[rev-vdW-DF2] Ti(N(CH3)2)Cl adsorbed on Si/Ti-terminated C54-TiSi2(131) (axes a < b < c): adsorbate Ti–Cl bond length = 2.37 Å